## Cd₆Te₅S (space group I222)
DFT-PBEsol results
E_mix (ref. CdTe and CdS, both P3121): 13.64 meV atom⁻¹